Calculated properties

With r²SCAN, we obtain for TaNiB₂ in Pnma a magnetic moment of 0.00 μB/atom.

Calculations on LiSrBeSi in Cmcm with r2SCAN+rVV10 yield a magnetic moment of 0.00 μB/atom.

With HSE, we obtain for ZnMoO4 in P2/c a magnetic moment of 0.00 μB/atom.

With r²SCAN, we obtain for Li₂NiIr₂Zn in Amm2 a magnetic moment of 0.00 μB/atom.

Calculations on Hf₃O₃N₂ in Cmcm with r2SCANh yield a magnetic moment of 0.00 μB/atom.

Calculations on ScZr₂C₃ in P3̄m1 with r²SCAN yield a magnetic moment of 0.00 μB/atom.

With r²SCAN, we obtain for Ba3SrGa3Al3O12Te in R3c a magnetic moment of 0.00 μB/atom.

With HSE06+D3, we obtain for RaGeAs₂ in C2/c a magnetic moment of 0.00 μB/atom.

With vdW-DF-cx, we obtain for Ir₃Te₈ in P2/m a magnetic moment of 0.00 μB/atom.

With r²SCAN, we obtain for CaLu₃CO₃ in Pm3̄m a magnetic moment of 0.00 μB/atom.

With r2SCAN+U, we obtain for Y₃Cu₃O₈ in Cmc2₁ a magnetic moment of 0.00 μB/atom.

Calculations on ordered Sc₀.₅In₀.₅N in P6̄m2 with r²SCAN yield a magnetic moment of 0.00 μB/atom.

Calculations on CuAu₂Zn₃ in P3̄m1 with r²SCAN yield a magnetic moment of 0.00 μB/atom.

With r2SCAN+U, we obtain for Ti₄V₂O₁₁ in P1̄ a magnetic moment of 0.00 μB/atom.

With HSEsol, we obtain for ordered CdAs₀.₅P₀.₅ in P2₁/c a magnetic moment of 0.00 μB/atom.

With r2SCAN+rVV10, we obtain for ClF in I4mm a magnetic moment of 0.00 μB/atom.

With r2SCAN+U, we obtain for LuCuO2 in R-3m a magnetic moment of 0.00 μB/atom.

Calculations on YHfTaO₆ in P312 with r2SCANh yield a magnetic moment of 0.00 μB/atom.

Calculations on Cu₆Zn₂Al in P3̄m1 with r²SCAN yield a magnetic moment of 0.00 μB/atom.

With r2SCAN+rVV10, we obtain for Cs2Cd5SnSe8 in Cc a magnetic moment of 0.00 μB/atom.

Calculations on Si₃As₂Se₈ in Pccm with rev-vdW-DF2 yield a magnetic moment of 0.00 μB/atom.

Calculations on Ga₂S₃ in Imm2 with r²SCAN yield a magnetic moment of 0.00 μB/atom.

With HSE, we obtain for Gd2W3O12 in Ia-3d (remark: the magnetic order is undecided) a magnetic moment of 0.00 μB/atom.

With r²SCAN, we obtain for CeS in Fm3̄m a magnetic moment of 0.00 μB/atom.